First-principles data

CoSn8 (P31m), neutral Sn vacancy (next to 1 Co and 8 Sn), 27-atom cell / SG4 / electronic DOS in a window of about ±0.4 eV centered on the Fermi energy 0.579 states/eV per atom
PdBa$_{4}$P$_{2}$ (I-42d, tetragonal), palladium-site cobalt, 1-in-4 replacement / r2SCAN+rVV10 (remark: doubtful: the moment doesn't fit the electron count, so bands are partly filled on this k-mesh) / net magnetic moment of the simulation cell (spin only) 2.04 μ_B / highest spin magnetic moment among all atomic sites 2.046 μ_B
Ni$_{5}$Pt$_{6}$P(001) slab (Immm, orthorhombic), 11.5 Å thick film / DFT-r2SCAN / work function Φ 5.2 eV
TiTl$_{3}$OF$_{5}$ (P1, triclinic), titanium-site antimony, 1-in-4 replacement / DFT-PBEsol / net magnetic moment of the simulation cell (spin only) 1 μ_B
SrBi2O4 (C2/m), Pd substituting for Bi (site 2 of 2), 1 in 8 / DFT (LDA) / theoretical largest eigenvalue gap in the neighborhood of the Fermi level 1.330 eV / theoretical highest occupied to lowest unoccupied eigenvalue gap 0.000 eV
Heusler InCu$_{2}$Dy / PBEsol+SOC / electronic DOS in a window of about ±0.4 eV centered on the Fermi energy 1.544 states/eV per atom / highest spin magnetic moment among all atomic sites 4.614 μ_B / maximum on-site orbital magnetic moment (absolute value) 3.021 μ_B
Sn$_{2}$Ag$_{8}$Mg(110) slab (C2/m, monoclinic), 3.9 Å thick film / r2SCAN+rVV10 (remark: doubtful: it includes the strain energy of another functional's geometry) / surface formation energy 1.1 J m-2
AlTi$_{3}$N (Cmcm, orthorhombic) / DFT (LDA) / mean atomic volume 13 Å³ per atom